Mo3SSe4Te [Cm], (100) biaxial strain, ε∥ = -3.6%, ε⊥ = 0 by PET-OMat-S+D3(BJ) (machine-learned potential) → lowest optical phonon frequency at Γ (imaginary shown as negative) 88.67 cm⁻¹
ZnHg2Cd2Se5 [R3m] by r2SCAN meta-GGA (remark: doubtful: the gap is so narrow that the bands may be crossed or inverted) → theoretical E_gap 0.13 eV
Mg3CdS3Se [Cm] by r2SCAN meta-GGA (remark: without LO-TO splitting) → highest phonon wavenumber at q = 0 (without LO–TO splitting) 342 cm⁻¹
In2ScYN4 [P4mm], ε_[001] = -1%, uniaxial by PET-OMAD-S (machine-learned potential) → volume per atom 12.7 Å³/atom
Na2AcLuTe4 [P2/m] by HSE06 hybrid DFT → theoretical direct band gap 2.139 eV
B2 MnNi, ε_[111] = +1.5%, uniaxial by MACE-MPA-0 (machine-learned potential) → lowest optical phonon frequency at Γ (imaginary shown as negative) 208.4 cm⁻¹
SnCoTa [F-43m], using the VCoSn cell parameters by r2SCAN meta-GGA → magnetization M 0.00 μB/atom
SrZnCdF6 [P312], +1% biaxial strain in the (0001) plane by CHGNet 0.3.0 (machine-learned potential) → volume per atom 16.2 Å³/atom
InCu2Y2 [Immm] by DFT (PBEsol) (remark: without LO-TO splitting) → highest phonon wavenumber at q = 0 (without LO–TO splitting) 204 cm⁻¹
scheelite-type erbium orthovanadate by MS1 → enthalpy of formation -3.13 eV per atom
Zr3Ni2Ga [P4/mmm] by PBEsol+DMFT → theoretical E_gap 0.00 eV
In2ZnMgF6 [Fm-3m] by HSE06 hybrid DFT → lowest optical phonon frequency at Γ (imaginary shown as negative) 51.07 cm⁻¹
Cu2BeSiS4 [I-42m] by HSE06 hybrid DFT → theoretical E_gap 2.73 eV
CdCu2SiSe3Te [Cm] by DFT (PBEsol) → harmonic mean of the directional hole effective masses 0.158 m₀, VRH shear modulus G 24.62 GPa, isotropic Young's modulus in the Voigt–Reuss–Hill (VRH) scheme 65.64 GPa, Poisson's ratio (Voigt–Reuss–Hill average) 0.333, vL (polycrystal) 4.170 km/s
Sr2MgAlIn2 [P1] by PET-OMat-S (machine-learned potential) → volume per atom 29.4 Å³/atom
pyrite-type MgSe2 [Pa-3] by r2SCAN meta-GGA → VRH shear modulus G 34.03 GPa, isotropic Young's modulus in the Voigt–Reuss–Hill (VRH) scheme 84.78 GPa, c11 100.2 GPa, c12 33.30 GPa, c44 34.43 GPa, highest Γ-point phonon frequency of the simulation cell 272.8 cm⁻¹